According to r²SCAN, ordered Ti2In0.5Ga0.5C (space group P-6m2) has an electrons per atom (filled shells, Ti 3d) of 2.8, a band centre from the Fermi level (filled shells, Ti 3d) of -2.24 eV, an electrons per atom (filled shells, In 5s) of 1.2, a band centre from the Fermi level (filled shells, In 5s) of -5.48 eV, an electrons per atom (filled shells, In 5p) of 2.4 and a band centre from the Fermi level (filled shells, In 5p) of -2.89 eV.
According to r2SCAN+U, paramontroseite VO2 (space group Pnma) has an electrons per atom (filled shells, V 3d) of 2.9, a band centre from the valence band top (filled shells, V 3d) of -3.44 eV, an electrons per atom (filled shells, O 2p) of 4.8 and a band centre from the valence band top (filled shells, O 2p) of -3.80 eV.